First-principles data

Crystal  Symmetry  System  Theory  Remark  Result
Ba₂₄CoMo₇O₄₈  P-1  -  HSE  -  calculated VBM–CBM gap 1.14 eV
Ti5Te4  I4/m  -  GGA-PBEsol  -  compression modulus 78 GPa
ordered CdTe₀.₇₅Se₀.₂₅  P-43m  -  r2SCAN with spin-orbit coupling  -  energy separation between the valence-band maximum and the split-off band in r2SCAN 0.736 eV; VBM spin splitting (r2SCAN) 0.000 meV; spin splitting at the bottom of the conduction band with the r2SCAN meta-GGA 0.000 meV; linear spin-splitting coefficient at the conduction band minimum (r2SCAN) 0.00 eV Å; relative weight of the Rashba component in the r2SCAN conduction-band-edge spin texture 0.00 %
bismuth disulfide (BiS₂)  C2/m  Ti incorporated on the Bi sublattice (TiBi)  the study of a defect in HSE06 (with r2SCAN+rVV10's lattice and size correction)  -  HSE06 donor ionization energy 1.05 eV; EA − E_VBM of the defect (HSE06) 1.26 eV; depth of the deepest CTL from the closest band edge (HSE06 hybrid functional) 0.67 eV
Cu₂HgSnSe₂S₂  C2  -  r²SCAN  -  calculated VBM–CBM gap 0.00 eV
ZrNbAl6  P4/mmm  interstitial C  r²SCAN  -  binding energy (BE) of one additional C atom -1.22 eV; relaxation volume Ω_rel of an interstitial carbon atom 6.7 Å3; Δμ_tot of the cell upon incorporation of a single C atom 0.00 μB
Ba₂₄NiHf₅O₃₆  P-3  -  r²SCAN  -  calculated VBM–CBM gap 1.78 eV
MgZr₆N  P-1  (010) surface plane  r²SCAN  on (010), O next to Mg and Zr, H to Zr  r²SCAN barrier height ΔE‡ for dissociating adsorbed H₂O 0.13 eV; r2SCAN final-state (FS) energy of H₂O split into neighbouring adsorbates -3.22 eV; ETS for H₂O dissociation in r2SCAN -0.897 eV
Ca₂PbSnTe₄  P4/mmm  -  r2SCAN+rVV10  -  compression modulus 44 GPa
BaSrAs3  Pnna  -  r2SCAN+rVV10  -  magnetic moment 0.00 μB per atom
Cu2InAlSeS3  P1  -  DD-r2SCANH with spin-orbit coupling  -  calculated VBM–CBM gap 1.98 eV
LiMn₂I₆  P-31m  -  r2SCAN+rVV10  -  calculated VBM–CBM gap 0.00 eV